Formula & Space group & Case & Functional & Result \\
\hline
Al1 Mo1 N2 Ta2 & P4/nmm & neutral tantalum vacancy (site 1 of 2), 48-atom simulation cell & DFT-r2SCAN & DOS within ~0.4 eV of EF 0.302 states/eV per atom \\
Cu2 Pt1 & I4₁/amd & - & DFT-PBEsol & DOS within ~0.4 eV of EF 0.534 states/eV per atom \\
Zr10Si7 & P-31m & - & DFT-r2SCAN & DOS within ~0.4 eV of EF 0.555 states/eV per atom \\
Hf12Ga3SiC8 & P-62m & far pair & DFT-PBEsol & DOS within ~0.4 eV of EF 0.240 states/eV per atom; pair association energy (negative favors association) -0.296 eV \\
Pt1 Se8 Sn2 Ti1 & P1 & neutral selenium interstitial, 24-atom simulation cell & GAM & DOS within ~0.4 eV of EF 0.292 states/eV per atom \\
TiTa2AlC2 & P63/mmc & Sn substituting for Al, 1 in 8 & DFT-HSE06 & DOS within ~0.4 eV of EF 0.240 states/eV per atom \\
Sr2Au4ZnAl3 & C222 & - & EV93 & DOS within ~0.4 eV of EF 0.487 states/eV per atom \\
Ag6 In1 Sr2 & P3̄m1 & - & DFT-HSE06 & DOS within ~0.4 eV of EF 0.375 states/eV per atom \\
Ti2Pd2InGa & P-6m2 & Zr substituting for Ti, 1 in 12 & DFT-HSE06 & DOS within ~0.4 eV of EF 0.491 states/eV per atom \\
fcc cobalt & - & hafnium on a lattice site, Hf doping level: 6.25% & DFT-PBEsol & DOS within ~0.4 eV of EF 1.095 states/eV per atom; spin polarization P close to the Fermi level -50.62 %; net μ_spin per cell 22.07 μ_B; largest on-site spin moment 1.703 μ_B \\
In5 Pd1 Y3 & P31m & neutral palladium interstitial, 27-atom simulation cell & DFT-HSE06 & DOS within ~0.4 eV of EF 0.260 states/eV per atom \\
V4CoNi4 & I4/mmm & - & DFT-r2SCAN & DOS within ~0.4 eV of EF 1.206 states/eV per atom; enthalpy of mixing ΔH_mix from the I4/mmm end members V₄Co₅ and V₄Ni₅ 21.11 meV/atom \\